Relaxed structures from a DFT study of the recoil ejection of Br from the surface of initially bare amorphous InGaZnO4, then modified (added HBr: 1.7 per nm²)

They can include metastable forms, forms that only their symmetry keeps from distorting, and reference structures, such as a clean host or a free molecule. Many lattices were held, and may come from another functional. Learned potentials proposed many of the starting structures, and made any amorphous part.

A slab (2 Br, 12 Ga, 8 H, 12 In, 51 O and 12 Zn atoms), relaxed in r2SCAN with the first 49 atoms held:
97
Lattice="10.829 0 0 0.3179 10.7511 0 0 0 26" pbc="T T F"
H 6.159 1.301 2.038
H 9.985 6.903 2
O 6.706 1.677 2.732
H 1.831 8.44 2.737
O 10.09 6.826 2.95
O 8.868 9.608 3.05
H 6.772 5.285 3.134
O 2.513 8.651 3.381
H 3.297 10.146 3.561
Zn 3.717 7.121 3.902
Zn 6.086 3.032 4.03
O 6.423 4.947 3.963
O 2.601 5.678 4.016
In 7.698 0.346 4.124
Zn 0.766 6.134 4.088
Ga 9.493 8.29 4.071
O 3.888 10.652 4.162
O 5.386 7.717 4.442
O 4.489 2.702 5.114
O 0.259 7.92 5.051
O 1.716 3.176 5.243
Zn 1.709 9.127 5.236
Ga 4.83 9.322 5.173
O 7.258 2.042 5.269
In 2.622 1.39 5.402
H 9.552 5.044 5.396
O 10.501 5.272 5.447
O 6.345 10.305 5.376
O 8.415 7.617 5.45
In 3.377 4.463 5.578
In 6.727 6.307 5.645
O 9.246 10.389 5.787
O 0.994 0.127 5.881
O 3.435 8.629 6.243
In 5.629 1.426 6.6
O 8.09 4.944 6.619
O 4.987 5.459 6.582
Ga 10.218 0.599 6.681
O 9.913 2.411 6.734
Zn 8.079 2.971 6.749
In 10.23 7.105 6.838
In 7.68 9.351 6.783
In 0.573 3.853 6.89
O 3.678 0.929 7.12
O 2.184 5.177 7.183
Zn 4.381 7.154 7.381
O 6.287 7.765 7.385
O 6.467 2.804 7.964
Zn 2.419 8.977 7.968
O 0.557 8.486 7.915
O 6.561 0.081 7.982
O 10.431 5.535 8.221
Zn 5.736 4.576 8.271
O 1.496 2.481 8.447
Ga 8.691 5 8.437
O 8.737 8.298 8.395
O 9.952 0.307 8.515
Ga 2.928 1.269 8.811
O 3.222 7.34 8.925
Ga 10.199 9.283 9.098
In 2.432 5.416 9.201
O 7.168 5.713 9.178
Ga 7.062 7.571 9.213
O 8.988 3.352 9.258
O 2.843 10.268 9.292
In 6.411 1.235 9.631
In 10.627 1.987 9.622
O 4.324 4.639 9.61
O 4.341 1.756 9.93
O 5.689 8.571 10.11
Zn 3.804 8.473 10.459
O 1.345 4.652 10.793
O 10.663 9.601 10.835
Ga 4.743 3.372 10.875
O 1.351 1.429 11.001
O 6.547 2.926 10.963
Ga 8.291 3.363 11.018
Zn 1.803 10.304 10.974
O 7.644 10.733 11.049
O 7.975 7.819 11.051
O 9.485 2.034 11.509
Ga 6.775 9.185 11.496
O 8.97 4.954 11.601
Zn 9.114 0.14 11.806
O 2.449 8.696 11.77
Ga 10.805 5.108 11.915
In 2.053 2.97 12.083
Ga 8.57 6.667 12.34
Zn 0.653 8.368 12.314
O 3.906 3.485 12.467
O 10.477 6.786 12.526
H 10.479 2.974 12.898
O 0.332 3.655 13.113
Br 5.677 9.283 13.51
O 7.648 6.431 13.841
Br 10.276 9.955 13.895
H 7.029 7.149 14.034
